First-principles data

* Ba3FeTa2O9 in P-3m1: r2SCAN (on a learned potential's structures, which DFT didn't relax again where its forces were small, with any size correction from that potential's own relaxations) migration barrier for O by vacancies along the easiest path 0.93 eV
* BaZnO2 (barium zincate) in P3_121, #152: r2SCAN (on a learned potential's structures, which DFT didn't relax again where its forces were small, with any size correction from that potential's own relaxations) migration barrier for O by vacancies along the easiest path 0.85 eV
* Sc4V2O9 in P-3c1, #165: r2SCAN (on a learned potential's structures, which DFT didn't relax again where its forces were small, with any size correction from that potential's own relaxations) migration barrier for O by vacancies along the easiest path 0.82 eV
* Sr2MoO4 in Cmce, ion: O, by: vacancy, directions: 1: r2SCAN+U+rVV10 (on a learned potential's structures, which DFT didn't relax again where its forces were small, with any size correction from that potential's own relaxations) (remark: here with no correction for the supercell's size) migration barrier for O by vacancies along the easiest path 0.53 eV
* Bi2NiO6 in P4_2/mnm, #136: r2SCAN+U (on a learned potential's structures, which DFT didn't relax again where its forces were small, with any size correction from that potential's own relaxations) migration barrier for O by vacancies along the easiest path 0.85 eV
* Ba7Ir6O19 in C2/m, #12: r2SCAN (on a learned potential's structures, which DFT didn't relax again where its forces were small, with any size correction from that potential's own relaxations) (remark: here with no correction for the supercell's size) migration barrier for O by vacancies along the easiest path 1.84 eV
* Magnéli phase tetravanadium heptoxide: r2SCAN+U (on a learned potential's structures, which DFT didn't relax again where its forces were small, with any size correction from that potential's own relaxations) (remark: here with no correction for the supercell's size) migration barrier for O by vacancies along the easiest path 1.20 eV
* vaterite-type gadolinium borate in C2/c, #15: r2SCAN (on a learned potential's structures, which DFT didn't relax again where its forces were small, with any size correction from that potential's own relaxations) migration barrier for O by vacancies along the easiest path 2.03 eV
* BaBi2Ta2O9 (barium bismuth tantalate) in Fmm2, #42, ion: O, by: vacancy, directions: 1: r2SCAN (on a learned potential's structures, which DFT didn't relax again where its forces were small, with any size correction from that potential's own relaxations) (remark: here with no correction for the supercell's size) migration barrier for O by vacancies along the easiest path 0.43 eV
* Bi2Al4O9 in Pbam: r2SCAN (on a learned potential's structures, which DFT didn't relax again where its forces were small, with any size correction from that potential's own relaxations) (remark: here with no correction for the supercell's size) migration barrier for O by vacancies along the easiest path 1.39 eV
* Li3FeO3 in Pnma: r2SCAN+U (on a learned potential's structures, which DFT didn't relax again where its forces were small, with any size correction from that potential's own relaxations) (remark: here with no correction for the supercell's size) migration barrier for O by vacancies along the easiest path 0.83 eV
* A-site-ordered perovskite SrCu3Sn4O12: r2SCAN+U (on a learned potential's structures, which DFT didn't relax again where its forces were small, with any size correction from that potential's own relaxations) migration barrier for O by vacancies along the easiest path 0.97 eV
* Cu3MgFe2O8 in R-3m, #166: r2SCAN+U (on a learned potential's structures, which DFT didn't relax again where its forces were small, with any size correction from that potential's own relaxations) migration barrier for O by vacancies along the easiest path 0.87 eV
* Mg3NiO4 in Pm-3m, #221: r2SCAN+U (on a learned potential's structures, which DFT didn't relax again where its forces were small, with any size correction from that potential's own relaxations) migration barrier for O by vacancies along the easiest path 2.34 eV
* Li5Fe3Ti2O10 in P-1, #2, ion: O, by: vacancy, directions: 1: r2SCAN+U (on a learned potential's structures, which DFT didn't relax again where its forces were small, with any size correction from that potential's own relaxations) (remark: here with no correction for the supercell's size) migration barrier for O by vacancies along the easiest path 1.79 eV
* ZnV2O4 in I4_1/a, #88: r2SCAN+U (on a learned potential's structures, which DFT didn't relax again where its forces were small, with any size correction from that potential's own relaxations) (remark: here with no correction for the supercell's size) migration barrier for O by vacancies along the easiest path 1.20 eV
* BaCrTeO6 in C2: r2SCAN (on a learned potential's structures, which DFT didn't relax again where its forces were small, with any size correction from that potential's own relaxations) (remark: here with no correction for the supercell's size) migration barrier for O by vacancies along the easiest path 1.39 eV
* NdCu3Fe4O12 in Im-3, #204: r2SCAN+U (on a learned potential's structures, which DFT didn't relax again where its forces were small, with any size correction from that potential's own relaxations) (remark: here with no correction for the supercell's size) migration barrier for O by vacancies along the easiest path 0.63 eV
* Ca4MnO6 in R-3c, #167: r2SCAN (on a learned potential's structures, which DFT didn't relax again where its forces were small, with any size correction from that potential's own relaxations) (remark: here with no correction for the supercell's size) migration barrier for O by vacancies along the easiest path 0.86 eV
* Ga2Al4O9 in P-3c1, #165, ion: O, by: vacancy, directions: 1: r2SCAN (on a learned potential's structures, which DFT didn't relax again where its forces were small, with any size correction from that potential's own relaxations) migration barrier for O by vacancies along the easiest path 1.48 eV
* Na6Ni3MnSb2O12 in P2, #3: r2SCAN+U (on a learned potential's structures, which DFT didn't relax again where its forces were small, with any size correction from that potential's own relaxations) (remark: here with no correction for the supercell's size) migration barrier for O by vacancies along the easiest path 2.42 eV
* CaAl2O4 (monocalcium aluminate) in P2_1/m, #11: r2SCAN (on a learned potential's structures, which DFT didn't relax again where its forces were small, with any size correction from that potential's own relaxations) migration barrier for O by vacancies along the easiest path 1.03 eV
* Mg2Mn3O8 in P63mc, ion: O, by: vacancy, directions: 1: r2SCAN+U (on a learned potential's structures, which DFT didn't relax again where its forces were small, with any size correction from that potential's own relaxations) (remark: here with no correction for the supercell's size) migration barrier for O by vacancies along the easiest path 1.67 eV
* minium (lead(II,IV) oxide), ion: O, by: vacancy, directions: 1: r2SCAN (on a learned potential's structures, which DFT didn't relax again where its forces were small, with any size correction from that potential's own relaxations) migration barrier for O by vacancies along the easiest path 0.49 eV